Simulation summary

- As₂GaIn₂Sb (P3m1): PET-OMat-S (machine-learned potential) volume 29.9 Å³/atom
- Co₂CuGe₂ (Pmma): PBE lattice constant a 5.011 Å, lattice constant b 3.875 Å, lattice constant c 6.678 Å, density 8.366 g/cm³, mean distance to the nearest neighbour 2.415 Å
- C₂MoSi (P6₃mc): PET-OMat-S (machine-learned potential) bulk modulus 199 GPa
- HfS₈Ta₂Zr (P2/m): LDA density of states within about 0.4 eV of the Fermi level 0.352 states/eV per atom
- indium(II) selenide, two-dimensional structure, bilayer, parallel stacking, Se above a hollow site: PBE+D3(BJ) ionization energy 5.63 eV
- N₃Ta₂V (P6̄): PBEsol (remark: doubtful) density of states within about 0.4 eV of the Fermi level 0.205 states/eV per atom
- gallium monoselenide, two-dimensional structure, bilayer, 180° twist, Se above a hollow site: PBEsol+D3(BJ) ionization energy 5.38 eV
- Sb₂SeTe₂, two-dimensional structure, two monolayers in the same orientation, tellurium above tellurium: SevenNet-l3i5+D3(BJ) (machine-learned potential) binding energy of the two layers 0.443 J/m²
- Ni4PtGeSi2 (Pmm2), 1 + 1 superlattice: PET-OMat-S (machine-learned potential) energy of formation -0.31 eV/atom
- C₂HfN₂Zr₃ (Pmm2), 2/2 SL: r2SCAN theoretical band gap 0.00 eV
- HfSTe (P3m1): r2SCAN (remark: doubtful: it includes the strain energy of another functional's geometry) energy of formation -1.38 eV/atom
- BaPbHf2O6 (P4/mmm): SevenNet-0 (machine-learned potential) elastic constant C44 74.09 GPa, highest zone-centre vibration of the computed cell 730.2 cm⁻¹, Poisson's ratio (Hill average) 0.276, longitudinal speed of sound in a polycrystal 5.566 km/s, transverse speed of sound in a polycrystal 3.098 km/s, elastic Debye temperature 420.2 K